r2SCAN molecular dynamics gives the recoil ejection of HfF from the surface of fluorinated monoclinic HfO2(-111), with 18.3 F per nm² (kick along the outward normal to the group HfF as a whole with ligands that it shared with its neighbours, which has 3 Hf-O, 3 Hf-F and 1 F-Hf bonds to the surface and whose Hf lies 2.23 Å below the highest atom, 1.31 nm² cell at 0 K, one trajectory after a recoil of 22.28 eV) a gain in potential energy (at 262.76 fs) of 12.53 eV.